formula & symmetry & functional & remark & excess enthalpy over a mechanical mixture of C2/m CuGaBr$_{4}$ and C2/m CuGaI$_{4}$ [meV/atom] \\
\hline
CuGaIBr$_{3}$ & Cm, no. 8 & PET-OMAD-S (machine-learned potential) & doubtful: it includes the strain energy of another functional's geometry & 9.240 \\